Simulation summary

crystal & space group & functional & enthalpy of formation [eV atom⁻¹] \\
\hline
Nb2CoNi3 & P63/mmc & r²SCAN & -0.1 \\
CaCo$_{4}$O$_{8}$ & C2/m, no. 12 & r²SCAN+U & -1.4 \\
BF$_{4}$HgNa & C2/m, no. 12 & r²SCAN & -2.6 \\
BiSn5Se7 & Cmcm & r²SCAN+rVV10 & -0.4 \\
Mo$_{2}$O$_{8}$PuRb & P-3m1, no. 164 & r²SCAN+U & -2.4 \\
Al$_{12}$MnNi & Amm2, no. 38 & r²SCAN & -0.1 \\
CrO$_{4}$Ta & Cmmm, no. 65 & r²SCAN+U & -2.9 \\
MgO$_{4}$Pu & P2$_{1}$/c, no. 14 & r²SCAN & -2.8 \\
CaMgCuAl & C2/m & r²SCAN & -0.2 \\
Na3Sm2TmSe6 & C2/m & r²SCAN+rVV10 & -2.0 \\
G-phase Hf$_{6}$Ni$_{16}$Si$_{7}$ & - & r²SCAN & -0.8 \\
Sr2Pt4AgSb3 & P-4m2 & r²SCAN & -0.8 \\